Calculated properties

Hf2RuRh (Fm-3m), Fe substituting for Rh, 1 in 8; r2SCAN+rVV10; electronic DOS in a window of about ±0.4 eV centered on the Fermi energy 0.624 states/eV per atom; spin polarization near E_F 6.64 %; total magnetization of the cell 2.187 Bohr magnetons; largest atomic spin magnetic moment 1.855 Bohr magnetons
CuSr2Si (R3m), (11-20) facet, 4.2 Å thick layer; HSE; electronic DOS in a window of about ±0.2 eV centered on the Fermi energy 0.500 states/eV per atom